Relaxed structures from a DFT study of NO adsorbed on Ru(0001) precovered with 2.9 CH2CHCH2 per nm²

They can include metastable forms and reference structures, such as a clean host or a free molecule. Learned potentials proposed many of the starting structures, and made any amorphous part.

A slab (C9H15NORu64), relaxed in rev-vdW-DF2 with the first 32 atoms held:
90
Lattice="10.8425 0 0 -5.4212 9.3898 0 0 0 22.5" pbc="T T F"
Ru 0 1.565 6
Ru 2.711 1.565 6
Ru 5.421 1.565 6
Ru 8.132 1.565 6
Ru -1.355 3.912 6
Ru 1.355 3.912 6
Ru 4.066 3.912 6
Ru 6.777 3.912 6
Ru -2.711 6.26 6
Ru 0 6.26 6
Ru 2.711 6.26 6
Ru 5.421 6.26 6
Ru -4.066 8.607 6
Ru -1.355 8.607 6
Ru 1.355 8.607 6
Ru 4.066 8.607 6
Ru 1.355 0.783 8.138
Ru 4.066 0.783 8.138
Ru 6.777 0.783 8.138
Ru 9.487 0.783 8.138
Ru 0 3.13 8.138
Ru 2.711 3.13 8.138
Ru 5.421 3.13 8.138
Ru 8.132 3.13 8.138
Ru -1.355 5.477 8.138
Ru 1.355 5.477 8.138
Ru 4.066 5.477 8.138
Ru 6.777 5.477 8.138
Ru -2.711 7.825 8.138
Ru 0 7.825 8.138
Ru 2.711 7.825 8.138
Ru 5.421 7.825 8.138
Ru 4.057 8.613 10.249
Ru 0.001 1.568 10.277
Ru 2.72 1.565 10.283
Ru 5.43 1.566 10.271
Ru 8.127 1.563 10.287
Ru -1.358 3.917 10.261
Ru 1.363 3.912 10.258
Ru 4.075 3.911 10.276
Ru 6.789 3.906 10.272
Ru 5.431 6.243 10.268
Ru -2.717 6.261 10.277
Ru 0.01 6.255 10.267
Ru 2.706 6.261 10.273
Ru -4.049 8.613 10.258
Ru -1.343 8.606 10.27
Ru 1.359 8.594 10.253
Ru 1.358 0.791 12.329
Ru 9.499 0.805 12.336
Ru 2.753 3.135 12.312
Ru -1.35 5.52 12.325
Ru 4.035 5.485 12.338
Ru -2.702 7.783 12.308
Ru -0.006 7.817 12.32
Ru 2.712 7.791 12.33
Ru 4.049 0.794 12.392
Ru 6.791 0.75 12.373
Ru -0.014 3.129 12.372
Ru 5.381 3.137 12.396
Ru 8.152 3.111 12.382
Ru 1.361 5.471 12.378
Ru 6.802 5.511 12.395
Ru 5.456 7.817 12.366
N 6.788 3.919 13.646
C 4.061 7.116 14.164
C 5.319 9.287 14.168
C 5.35 0.002 14.364
H 9.777 0.466 14.356
C -0.011 4.663 14.373
H -0.965 5.248 14.44
H 3.092 7.656 14.375
H -0.079 8.27 14.412
C 6.631 0.64 14.531
C -0.129 3.243 14.532
C 1.211 5.405 14.536
C 5.263 7.871 14.48
H 0.744 0.451 14.615
C 4.069 0.623 14.556
H 4.017 6.102 14.607
H 7.421 0.001 14.938
H -1.104 2.879 14.878
O 6.795 3.952 14.893
H 1.109 6.422 14.929
H -2.161 9.349 14.884
H 4.067 1.606 15.039
H 6.618 1.641 14.976
H 0.727 2.743 15.002
H 2.044 4.848 14.982
H 6.059 7.4 15.062

A slab (C9H15NORu64), relaxed in rev-vdW-DF2 with the first 32 atoms held:
90
Lattice="10.8425 0 0 -5.4212 9.3898 0 0 0 22.5" pbc="T T F"
Ru 0 1.565 6
Ru 2.711 1.565 6
Ru 5.421 1.565 6
Ru 8.132 1.565 6
Ru -1.355 3.912 6
Ru 1.355 3.912 6
Ru 4.066 3.912 6
Ru 6.777 3.912 6
Ru -2.711 6.26 6
Ru 0 6.26 6
Ru 2.711 6.26 6
Ru 5.421 6.26 6
Ru -4.066 8.607 6
Ru -1.355 8.607 6
Ru 1.355 8.607 6
Ru 4.066 8.607 6
Ru 1.355 0.783 8.138
Ru 4.066 0.783 8.138
Ru 6.777 0.783 8.138
Ru 9.487 0.783 8.138
Ru 0 3.13 8.138
Ru 2.711 3.13 8.138
Ru 5.421 3.13 8.138
Ru 8.132 3.13 8.138
Ru -1.355 5.477 8.138
Ru 1.355 5.477 8.138
Ru 4.066 5.477 8.138
Ru 6.777 5.477 8.138
Ru -2.711 7.825 8.138
Ru 0 7.825 8.138
Ru 2.711 7.825 8.138
Ru 5.421 7.825 8.138
Ru -1.33 8.611 10.243
Ru 0.009 1.565 10.273
Ru 2.719 1.565 10.279
Ru 5.437 1.564 10.29
Ru 8.134 1.566 10.27
Ru -1.35 3.912 10.282
Ru 1.361 3.913 10.262
Ru 4.081 3.913 10.261
Ru 6.779 3.908 10.266
Ru -2.708 6.245 10.269
Ru 0.006 6.266 10.281
Ru 2.707 6.257 10.263
Ru 5.431 6.253 10.275
Ru -4.069 8.611 10.267
Ru 1.368 8.596 10.268
Ru 4.069 8.598 10.257
Ru 1.366 0.786 12.336
Ru 4.062 0.808 12.336
Ru -0.032 3.143 12.313
Ru -1.299 5.479 12.35
Ru 1.347 5.473 12.328
Ru 0.015 7.783 12.335
Ru 2.708 7.822 12.319
Ru 5.426 7.793 12.307
Ru 6.771 0.758 12.381
Ru 9.516 0.79 12.375
Ru 2.724 3.126 12.368
Ru 5.41 3.109 12.386
Ru 8.181 3.132 12.391
Ru 4.055 5.51 12.376
Ru 6.765 5.507 12.385
Ru -2.731 7.814 12.368
N 6.796 3.921 13.644
C -1.364 7.13 14.183
C -2.621 9.307 14.171
C 8.147 0.005 14.357
H 3.759 0.488 14.366
C 2.728 4.75 14.366
H 1.753 5.304 14.423
H -0.395 7.666 14.397
H 2.688 8.275 14.406
C 9.447 0.598 14.533
C 6.885 0.667 14.544
C 2.645 3.32 14.519
C 3.916 5.535 14.548
C -2.568 7.889 14.482
H 1.952 0.472 14.618
H -1.324 6.117 14.63
H 6.079 0.041 14.94
H 1.677 2.941 14.87
O 6.815 3.96 14.893
H 3.772 6.556 14.915
H 4.817 9.307 14.871
H 9.47 1.578 15.024
H 6.916 1.668 14.989
H 3.509 2.845 15.001
H 4.78 5.028 14.991
H -3.37 7.419 15.058

A slab (C9H15NORu64), relaxed in rev-vdW-DF2 with the first 32 atoms held:
90
Lattice="10.8425 0 0 -5.4212 9.3898 0 0 0 22.5" pbc="T T F"
Ru 0 1.565 6
Ru 2.711 1.565 6
Ru 5.421 1.565 6
Ru 8.132 1.565 6
Ru -1.355 3.912 6
Ru 1.355 3.912 6
Ru 4.066 3.912 6
Ru 6.777 3.912 6
Ru -2.711 6.26 6
Ru 0 6.26 6
Ru 2.711 6.26 6
Ru 5.421 6.26 6
Ru -4.066 8.607 6
Ru -1.355 8.607 6
Ru 1.355 8.607 6
Ru 4.066 8.607 6
Ru 1.355 0.783 8.138
Ru 4.066 0.783 8.138
Ru 6.777 0.783 8.138
Ru 9.487 0.783 8.138
Ru 0 3.13 8.138
Ru 2.711 3.13 8.138
Ru 5.421 3.13 8.138
Ru 8.132 3.13 8.138
Ru -1.355 5.477 8.138
Ru 1.355 5.477 8.138
Ru 4.066 5.477 8.138
Ru 6.777 5.477 8.138
Ru -2.711 7.825 8.138
Ru 0 7.825 8.138
Ru 2.711 7.825 8.138
Ru 5.421 7.825 8.138
Ru 0.01 1.567 10.281
Ru 2.712 1.557 10.285
Ru 5.426 1.564 10.251
Ru 8.137 1.568 10.265
Ru -1.343 3.911 10.273
Ru 1.361 3.903 10.266
Ru 4.074 3.911 10.262
Ru 6.785 3.905 10.254
Ru 0.008 6.249 10.272
Ru -2.697 6.258 10.28
Ru 2.721 6.254 10.261
Ru 5.413 6.259 10.27
Ru -4.064 8.604 10.255
Ru -1.348 8.603 10.265
Ru 1.362 8.612 10.276
Ru 4.073 8.593 10.257
Ru 9.479 0.746 12.296
Ru 4.081 0.782 12.315
Ru 2.697 3.114 12.319
Ru 6.752 5.472 12.295
Ru -0.012 7.793 12.301
Ru 2.723 7.845 12.299
Ru 5.409 7.832 12.33
Ru 1.348 0.798 12.386
Ru 6.793 0.762 12.406
Ru 0.023 3.111 12.39
Ru 5.444 3.116 12.361
Ru 8.108 3.121 12.37
Ru -1.355 5.502 12.391
Ru 1.376 5.509 12.385
Ru 4.076 5.514 12.376
Ru -2.697 7.795 12.381
N -1.371 3.892 13.643
C 5.7 1.342 14.403
H 5.84 8.088 14.428
C -4.016 8.617 14.376
H 4.747 0.771 14.487
C 5.59 2.788 14.498
C 2.704 4.999 14.457
C 3.95 5.714 14.534
C -2.853 7.787 14.546
C 6.905 0.602 14.593
C 1.348 0.655 14.555
H 2.732 3.899 14.586
C 1.416 5.619 14.556
H 0.402 1.067 14.922
H 6.467 3.282 14.939
O -1.416 3.866 14.889
H 0.596 5.011 14.946
H 1.414 6.651 14.93
H -3.03 6.762 14.89
H 3.857 6.754 14.873
H 1.401 8.951 14.918
H 2.229 1.118 15.017
H 7.764 1.14 15.008
H 4.652 3.128 14.951
H 4.808 5.198 14.972
H -1.986 8.254 15.03

A slab (C9H15NORu64), relaxed in rev-vdW-DF2 with the first 32 atoms held:
90
Lattice="10.8425 0 0 -5.4212 9.3898 0 0 0 22.5" pbc="T T F"
Ru 0 1.565 6
Ru 2.711 1.565 6
Ru 5.421 1.565 6
Ru 8.132 1.565 6
Ru -1.355 3.912 6
Ru 1.355 3.912 6
Ru 4.066 3.912 6
Ru 6.777 3.912 6
Ru -2.711 6.26 6
Ru 0 6.26 6
Ru 2.711 6.26 6
Ru 5.421 6.26 6
Ru -4.066 8.607 6
Ru -1.355 8.607 6
Ru 1.355 8.607 6
Ru 4.066 8.607 6
Ru 1.355 0.783 8.138
Ru 4.066 0.783 8.138
Ru 6.777 0.783 8.138
Ru 9.487 0.783 8.138
Ru 0 3.13 8.138
Ru 2.711 3.13 8.138
Ru 5.421 3.13 8.138
Ru 8.132 3.13 8.138
Ru -1.355 5.477 8.138
Ru 1.355 5.477 8.138
Ru 4.066 5.477 8.138
Ru 6.777 5.477 8.138
Ru -2.711 7.825 8.138
Ru 0 7.825 8.138
Ru 2.711 7.825 8.138
Ru 5.421 7.825 8.138
Ru 1.364 8.6 10.247
Ru 0.008 1.569 10.271
Ru 2.703 1.558 10.275
Ru 5.447 1.576 10.264
Ru 8.141 1.577 10.262
Ru -1.346 3.917 10.276
Ru 1.354 3.91 10.264
Ru 4.084 3.905 10.274
Ru 6.79 3.916 10.252
Ru -2.7 6.263 10.285
Ru 0.004 6.255 10.295
Ru 2.72 6.257 10.258
Ru 5.416 6.255 10.273
Ru -4.063 8.607 10.253
Ru -1.352 8.604 10.273
Ru 4.068 8.592 10.254
Ru 9.476 0.749 12.288
Ru 4.069 0.82 12.307
Ru 2.673 3.127 12.309
Ru 6.741 5.45 12.303
Ru 0.011 7.827 12.326
Ru 2.735 7.846 12.295
Ru 5.399 7.829 12.33
Ru 1.321 0.802 12.377
Ru 6.821 0.763 12.409
Ru 0.009 3.113 12.387
Ru 5.413 3.068 12.381
Ru 8.096 3.116 12.386
Ru -1.361 5.517 12.401
Ru 1.379 5.511 12.381
Ru 4.084 5.488 12.377
Ru -2.712 7.796 12.38
N -1.372 3.906 13.64
C 4.993 1.909 14.229
H 4.142 1.147 14.29
C -4.097 8.569 14.32
C 2.75 4.828 14.399
H 5.762 8.016 14.357
C 1.048 9.232 14.388
C 1.224 0.603 14.535
C 6.285 1.263 14.49
H 2.701 3.716 14.472
C 4.044 5.438 14.545
C 1.5 5.52 14.548
C -2.927 7.754 14.537
H 0.141 8.593 14.484
H 0.252 0.973 14.88
H 4.693 2.707 14.926
O -1.403 3.895 14.886
H 4.861 4.811 14.912
H 0.655 4.939 14.931
H -3.102 6.725 14.87
H 1.928 8.797 14.871
H 7.054 1.853 15.001
H 4.042 6.444 14.98
H 1.569 6.526 14.976
H 2.068 1.074 15.053
H -2.091 8.235 15.057
